formula; symmetry; case; functional; remark; result
NiSi; Pnma; MnP-type structure, axes b < a < c, in biaxial tension in (010), equal strains in the plane, free along its normal; r2SCAN; -; "distance between the Ni-Ni neighbours that the load stretches most (at 14% biaxial strain) 3.007 Å; distance between the Ni-Ni neighbours that the load stretches most (at 16% biaxial strain) 3.060 Å; distance between the Ni-Ni neighbours that the load stretches most (at 17% biaxial strain) 3.092 Å; distance between the Ni-Ni neighbours that the load stretches most (at 17.6% biaxial strain) 3.113 Å; distance between the Ni-Ni neighbours that the load stretches most (at 18% biaxial strain) 3.135 Å; distance between the Ni-Ni neighbours that the load stretches most (at 18.5% biaxial strain) 3.163 Å"
NiAl; Pm-3m; in tension along [100], other stresses relaxed; r2SCAN; past the first instability in r2SCAN; "distance between the Ni-Ni neighbours that the load stretches most (at 40% tensile strain) 4.005 Å; distance between the Ni-Ni neighbours that the load stretches most (at 42.5% tensile strain) 4.076 Å; distance between the Ni-Ni neighbours that the load stretches most (at 45% tensile strain) 4.148 Å; distance between the Ni-Ni neighbours that the load stretches most (at 47.5% tensile strain) 4.219 Å; distance between the Ni-Ni neighbours that the load stretches most (at 50% tensile strain) 4.291 Å; distance between the Ni-Ni neighbours that the load stretches most (at 52.5% tensile strain) 4.362 Å"